A $\mathrm{C_{O}}$-$\mathrm{W_{Hf}}$ pair in hafnium zirconium oxide (HfZrO$_{4}$) (Pc) (polar orthorhombic phase, Hf and Zr in alternate (001) planes, charge -1, spin 1/2, on the O site with 1 Hf and 2 Zr at a mean 2.11 Å, about C1 symmetry, nucleus: Zr with 6 O at 2.05 to 2.25 Å and 1 C at 2.22 Å, 3.17 Å from the atom with the most spin) was studied in DD-PBE0 on HSE06 geometries (remark: not checked against measurements), where its ⁹¹Zr quadrupole coupling constant C$_{Q}$ equals 31.9 MHz.

An O atom (bonded to 1 In and 3 Zn; 3.14 Å from the defect) at an O vacancy (charge 0; the missing O was bonded to 1 In, 2 Ga and 1 Zn; nearest metals In at 1.6 Å, Ga at 2.0 Å, Zn at 2.1 Å, Ga at 2.2 Å and Zn at 3.6 Å) in amorphous In-Ga-Zn-O (In:Ga:Zn = 1:3:2) was studied in r2SCAN (remark: not checked against measurements; a learned potential made the glass; with the core hole its sign may differ), where its O 1s BE shift (initial state only) vs. mean O BE of the defect-free film equals -0.43 eV and its defect-induced initial-state shift in the O 1s binding energy of the same atom equals -0.30 eV.

Within r2SCAN on HSE06 geometries, a $\mathrm{Hf_{Al}}$-$\mathrm{Zn_{Al}}$ pair in alpha-Al$_{2}$O$_{3}$ (charge +1, spin 1/2, about C1 symmetry, nucleus: O with 3 Al at 1.84 to 1.94 Å and 1 Zn at 1.91 Å, 3.08 Å from the atom with the most spin) (remark: HSE06, which gave the structure, may spread the hole too far; in a test radical the isotropic part was over 25% off the all-electron value) is found to have a ¹⁷O hyperfine coupling (A$_{xx}$ + A$_{yy}$ + A$_{zz}$)/3 of -5.79 MHz and a ¹⁷O anisotropic HFCC A$_{aniso}$ (A∥ = A$_{iso}$ + 2A_aniso) of -9.62 MHz.

Within rev-vdW-DF2, a parallel bilayer of Bi2SeTe2 in AbCaB CaBcA stacking (anion positions in capital letters, lowest atomic plane first) (remark: not checked against measurements; sensitive to the choice of valence shells) is found to have a d$_{int}$ (distance between the layers' facing atomic planes) of 2.877 Å.

HfO$_{2}$:Gd (Pca2₁, 12.5% cation-site substitution, 3.12% of O sites vacant for charge balance) ((111) film, +2% biaxial strain, Hf$_{28}$Gd$_{4}$O$_{62}$ SQS cell, homogeneous polarization switching via the tetragonal phase) was studied in r2SCAN+rVV10 (remark: not checked against measurements; the tetragonal structure is distorted; the reversed state isn't stable), where its energy barrier to attain the tetragonal phase equals 16.4 meV per formula unit.

Within r2SCAN, a Zn atom (bonded to 5 O; to 4 O without the defect; 2.54 Å from the defect) at interstitial H (charge +1; as a hydroxyl; nearest metals Ga at 2.4 Å, Zn at 2.5 Å, In at 2.9 Å, Zn at 3.0 Å and Ga at 3.3 Å) in amorphous InGaZnO$_{4}$ quenched at 3 K/ps (remark: not checked against measurements; a learned potential made the glass; without the cell's charged background, about 0.2 eV higher per unit of positive charge; with the core hole its sign may differ) is found to have a Zn 1s BE shift (initial state only) vs. mean Zn BE of the defect-free film of -0.03 eV and a defect-induced initial-state shift in the Zn 1s binding energy of the same atom of -0.06 eV.

An In atom (bonded to 6 O; 2.85 Å from the defect) at interstitial H (charge -1; as H on metal; nearest metals Ga at 1.6 Å, In at 2.5 Å, In at 2.8 Å, In at 3.0 Å and Ga at 3.2 Å) in indium gallium oxide (amorphous, 2 In per 1 Ga) was studied in LAK on r2SCAN geometries (remark: such values missed their lab check, which had only other elements; a learned potential made the glass; usually not the lowest form at this charge), where its ¹¹⁵In nuclear quadrupole coupling constant (C_Q) equals 284 MHz.

the gas-phase dissociative ionization e⁻ + Mo(NtBu)(NMe2)2 → Mo(NtBu)(NMe2) + NMe2⁺ (rearranged) + 2 e⁻ was studied in ωB97M-V//ωB97X-D3(BJ) (remark: not checked against measurements; a ground state's spin is unsure), where its thermochemical onset at 0 K equals 8.87 eV.

Within r2SCAN, a Zn atom (bonded to 4 O; 2.85 Å from the defect) at an O vacancy (charge +2; the missing O was bonded to 3 Zn; nearest metals Zn at 2.1 Å, Zn at 2.2 Å, Zn at 2.8 Å, Zn at 2.8 Å and Zn at 3.2 Å) in amorphous In-Zn oxide (In:Zn = 1:2) (remark: not checked against measurements; a learned potential made the glass; without the cell's charged background, about 0.2 eV higher per unit of positive charge; with the core hole its sign may differ) is found to have a Zn 1s BE shift (initial state only) vs. mean Zn BE of the defect-free film of 0.06 eV and a defect-induced initial-state shift in the Zn 1s binding energy of the same atom of 0.24 eV.

gaseous Ta(CH3)5 was studied in ωB97X-D3(BJ), where its μ equals 1.46 D.

Within HSE06, a twofold-coordinated N with a dangling bond (bonded to two Si) near Si$_{3}$N$_{4}$/Al$_{0.25}$Ga$_{0.75}$N interfaces on polar Al$_{0.25}$Ga$_{0.75}$N faces (2.4 Å into the amorphous Si3N4 from interface 2, the N face, (000-1), of Al0.25Ga0.75N against Si3N4, total charge 0, reaction: N• + H2 → N-H + H) (remark: one path at one site in one model; not checked against measurements) is found to have a total-energy change from separated reactants to separated products of 0.34 eV.

Within r2SCAN on HSE06 geometries, a $\mathrm{F_{O}}$-$\mathrm{Mg_{Zr}}$ pair in monoclinic ZrO$_{2}$ (P2$_{1}$/c) (charge 0, spin 1/2, on the O site with 3 Zr at a mean 2.09 Å, about C1 symmetry, nucleus: O with 1 Mg at 2.18 Å and 2 Zr at 2.20 to 2.25 Å, with the most spin) (remark: this charge is never the stable one) is found to have a ¹⁷O C$_{Q}$ of -13.8 MHz and a net unpaired spin inside the atomic Voronoi polyhedron of 0.797 electrons.

Within RPBE//r2SCAN+rVV10, the reaction Si2H6(g) → SiH3* + SiH3* (dissociative adsorption) at two top atoms that face each other across a trough (bare Si and bare Si) on H-terminated Si(110) except at the reaction site (surface supercell of 1.25 nm²) (remark: r2SCAN+rVV10 missed its lab check on barriers; a barrierless path may exist) is found to have an activation energy from the adsorbed state of 0.74 eV, an apparent activation energy (TS relative to the separated reactants) of 0.94 eV, a ΔE‡_rev of 2.52 eV and an overall energy barrier (largest rise from any state to a later one) of 0.94 eV.

TiO$_{2}$ in the rutile structure with Ti partially replaced by V and Li (3 and 1, respectively, in 16 formula units) (lowest-energy config. found, stress = 0, SG Cm, ideal rutile axes, a ≤ b) was studied in LDA (remark: not checked against measurements; functionals disagree on whether it's polar; undoped rutile TiO2 comes out much too soft; includes local shifts around the defects), where its average polar displacement of Ti along a equals 0.002 Å, its avg. Ti polar shift ∥ b equals 0.002 Å and its mean polar off-centring of titanium along the c axis equals 0.033 Å.

The band of the umbrella of CH3 bonded to In (2 modes per cell) at the reacting site after the step InMe3 → InMe2* + Me* on bare Rh(111) (1.0 nm² cell) was studied in r2SCAN+rVV10 (remark: not checked against measurements; the product may have lower forms), where its I$_{IR}$ per cell (E ⊥ surface) equals 12 km/mol.

ZrBr$_{4}$* + AlH$_{2}$* → AlH$_{2}$Br* + ZrBr$_{3}$* on the Al-terminated D023 ZrAl$_{3}$(110) surface was studied in r2SCAN+rVV10//rev-vdW-DF2 (remark: the same calculation in rev-vdW-DF2 missed its lab check), where its reaction barrier referenced to the separately adsorbed reactants equals 0.43 eV.

Within r2SCAN ΔSCF on r2SCAN+rVV10 geometries, a surface Hf atom (bonded to 6 O; 0.9 Å below the adsorbate-free surface's top heavy atom) beside reacted SiF4 (split into F3Si (on Hf and O) and F (on Hf)) on clean (001)-oriented monoclinic HfO$_{2}$ surface (adsorbed at an areal density of 0.95/nm²) (remark: its lab check passed, but had no case like this; the surface is metastable, as it has a lower form; its calibration, in a metal, may not carry over; other products may be lower; less sure for a transition metal in a compound) is found to have a Hf 4f7/2 binding energy (referenced to the vacuum level of the adsorbate-free surface, calibrated to one measured line) of 22.12 eV.

An O atom (bonded to 1 In and 3 Zn at 1.91 to 2.32 Å) in amorphous In-Zn oxide (In:Zn = 1:3) (defect-free, quenched sample 7) was studied in r2SCAN (remark: such values missed their lab check; a learned potential made the glass), where its ¹⁷O quadrupolar coupling constant C_Q equals -3.59 MHz and its electric-field-gradient (EFG) asymmetry η equals 0.09.

Within rev-vdW-DF2 on r2SCAN+rVV10 geometries, one He atom in Si-rich hydrogenated amorphous silicon nitride (a-SiN:H, 13 at.% H, Si$_{52}$N$_{56}$H$_{16}$ supercell) (most favorable site in one cell, center to nearest glass atom 2.74 Å before insertion, shortest contact after insertion 2.75 Å for He–H) (remark: not checked against measurements; the glass is a bond-switching model) is found to have a gas insertion energy E$_{ins}$ (w.r.t. the free gas, negative for binding) of -0.05 eV.

Within r2SCAN on HSE06 geometries, a $\mathrm{S_{O}}$-$\mathrm{Zr_{Si}}$ pair in α-quartz SiO$_{2}$ (charge -1, spin 1/2, about C1 symmetry, nucleus: Zr with 3 O at 1.97 to 2.00 Å and 1 S at 2.47 Å, part of the defect and with the most spin) is found to have a net unpaired spin inside the atomic Voronoi polyhedron of 0.618 electrons.

Within r2SCAN+rVV10, wurtzite Zn0.67Mg0.33O with Sr on 4.17% of the cation sites (stress-free, one quasi-random Zn30Mg16Sr2O48 cell, uniform polarization reversal through the layered hexagonal structure) (remark: not checked against measurements) is found to have a switching barrier E$_{b}$ of 60.0 meV per formula unit, an energy of the switched state referenced to the as-built state, dopants staying on the same sites of 0.9 meV per formula unit and a spontaneous polarization P$_{s}$ (half the switched charge along c) of 79.6 μC/cm2.

$\mathrm{Os_{Sn}}$ in rutile SnO$_{2}$ (P4$_{2}$/mnm) (total magnetization (μB): 2 for q = +2, 3 for q = +1, metastable minimum for q = +2) was studied in HSE06 (remark: such energies were too low in their lab check), where its vertical transition energy for radiative electron capture, initial charge state +2 equals 1.19 eV and its vertical photoionisation energy for hole release from charge state +2 equals 1.67 eV.

Within r2SCAN-D4/SMD//B3LYP-D4 with no outer waters, the aqueous conversion of [Ce(HPO4)(H2PO4)(H2O)4] (distorted pentagonal bipyramidal, doublet, ligand bound by 3 phosphoryl O, protonated at phosphoryl O ×3) to [Ce(HPO4)(H2PO4)(H2O)7] (tricapped trigonal prismatic, doublet, ligand bound by 2 phosphoryl O, protonated at phosphoryl O ×3) (balanced by liquid water; ligand, in any protonation state: phosphate) (remark: not checked against measurements; Ce's f orbital was held fixed, which can move it by several kJ/mol) is found to have a standard Gibbs free energy change at 25 °C of 10.6 kJ/mol.

An ordered monolayer of the sulfonic acid C18H38O3S (R-SO3H → RSO3* + ½ H2, R = octadecyl) on clean aluminum (111) surface (coverage 4.84 molecules nm⁻², 1 per surface cell) was studied in BEEF-vdW on rev-vdW-DF2 geometries (remark: not checked against measurements; a thicker slab binds a little more weakly), where its average reaction energy per adsorbate (uncoated surface and gas as reference, negative = favourable) equals -2.75 eV.

The etch step (*Ge)(*Si)GeCl2 + H(g) → (*Si)GeHCl2 + *Ge• (H• breaking the Ge-Ge back bond; once the site has reacted with 1 Cl2) on Si$_{0.5}$Ge$_{0.5}$(100)-2×1 with one Cl saturating the dangling bond of each dimer atom (at a site with one Ge that starts bonded to Cl at 2.18, Cl at 2.27, Si at 2.44 and Ge at 2.52 Å, whose 2.52 Å bond breaks, 1.22 nm² cell) was studied in rev-vdW-DF2//r2SCAN+rVV10 (remark: not checked against measurements; includes the strain of a crowded layer; one random arrangement of the alloy), where its E$_{ads}$ = E(surface + reactant) − E(surface) − E(reactant) equals -0.07 eV and its energy of reaction from isolated reactants to product at the most favorable site sampled equals -1.94 eV.

Fe cluster with 5 atoms on Mo(110) (no reaction with the surface) was studied in r2SCAN+rVV10 (remark: this method missed its lab check), where its heaped or upright form energy, taken relative to the flat-lying form equals 1.18 eV.

the reaction Hf(N(CH3)2)(NH2)(Cp)* + H* → Hf(NH2)(Cp)* + HN(CH3)2* on Hf/N-terminated HfN(100) was studied in harmonic transition-state theory on r2SCAN+rVV10//rev-vdW-DF2 (remark: the same calculation in rev-vdW-DF2 missed its lab check on barriers; the saddle is only one stage's, and another may be higher; DFT didn't follow the whole path), where its log10(k$_{f}$/s⁻¹) at 200 °C, per site at unit coverages equals -10.1, its log10(k$_{f}$/s⁻¹) at 300 °C, per site at unit coverages equals -6.0, its log10(k$_{f}$/s⁻¹) at 400 °C, per site at unit coverages equals -3.1 and its common logarithm of the rate constant of the back reaction in s⁻¹ per site, at 300 °C and unit coverages equals 4.4.

the reaction Ru(CH3CH(CH2)CH3)Cl3* → RuCl3* + CH3CH(CH2)CH3* on Al/Ru-terminated RuAl(110) was studied in optB88-vdW//rev-vdW-DF2 (remark: the same calculation in rev-vdW-DF2 missed its lab check), where its energy barrier for the surface reaction from the adsorbed initial state equals 0.70 eV.

Within ωB97M-V/SMD//B3LYP-D4, cleavage of the In-O bond of an In(OH)$_{2}$(H$_{2}$O)-OSn(OH)$_{3}$ model cluster (oxide of In, Ga, Zn or Sn, e.g. IGZO, ITO) by the anion HF$_{2}$⁻ in water (with 3 extra explicit water molecules and 1 M etchant, route where the new group first attaches to the metal) (remark: this method missed its lab check; includes the metal's uptake of water; the metal may hold too few waters; forms with a further bridge, which can be much lower, were left out) is found to have a ΔG of the reactant complex vs. separated reactants (25 °C) of -92.3 kJ/mol, a Gibbs free energy of the first transition state (In-F bond formation and H transfer) relative to the separated reactants at 25 °C of -76.9 kJ/mol, a ΔG for forming the first intermediate, with the bond unbroken and a new non-water ligand on the metal, from the separate reactants at 25 °C of -121.3 kJ/mol, a relative free energy of the second TS (reference: separated reactants), In–F bond forming as the In–O bond breaks, 25 °C of -92.2 kJ/mol, a ΔG of the second intermediate vs. separated reactants (bond intact, new ligand other than H2O on the metal, 25 °C) of -147.6 kJ/mol and a relative Gibbs energy of TS3 (In-O scission, 25 °C, separated reactants = 0) of -93.9 kJ/mol.

ZnSe (F-43m) at a substitutional Br doping level of 6.9×10²⁰ cm⁻³ (Se-site dopant fraction x = 3.12%) (non-SOC calculation, ordered array of neutral impurities, host at its undoped r2SCAN lattice constants) was studied in HSE06 on r2SCAN geometries (remark: not checked against measurements), where its rigid-band Fermi level above the CBM of the pristine host at the same electron density equals 1.194 eV and its rigid-band density of states at the Fermi level of the undoped host at the same electron concentration equals 1.7e+21 per eV per cm³.

Within r2SCAN+rVV10, a shorted capacitor of polar (Pca21) Hf0.5Zr0.5O2 (001) between Ag(110) electrodes (8 cation planes thick, ordered alloy, fcc Ag strained to fit the film, abrupt single-domain model, polarization counted from cubic fluorite, at the interface that the polarization points away from) (remark: not checked against measurements; the electrode is strained by up to 6.8%; an electrode reconstructed; the film reconstructed here) is found to have a 2D density of Hf(film)···Ag(electrode) close contacts of 5.0 per nm², a shortest Hf(film)–Ag(electrode) distance of 3.50 Å and an average contact length d$_{avg}$ from hafnium in the film to silver in the electrode of 3.62 Å.

Ru(CH3)Cp(CO)2 adsorbed on Ru(0001) precovered with 6.3 CH3 per nm² (A = 1.59 nm²) was studied in rev-vdW-DF2 (remark: this method missed its lab check on clean surfaces; the layer rearranges into a higher form than its reference, and a lower one may exist; the search may have missed a lower arrangement of the layer), where its energy of adsorption (negative = exothermic) equals -1.22 eV.